Compound; Case; Theory; Remark; ΔE_ads (negative for stable adsorption) [eV]; E_ads − E_ads(clean surface), positive if weaker [eV]
AlCl3 adsorbate on the Al termination of θ-CuAl2(001) with an existing copper adlayer of 21.9 atoms nm⁻²; 1.46 nm² surface supercell; rev-vdW-DF2; "this method missed its lab check on clean surfaces; the surface itself rearranges; the layer rearranges into a lower form than its reference; an adsorbed state may be short-lived; the layer has a lower arrangement that the search missed; the layer is metastable"; -2.57; -0.74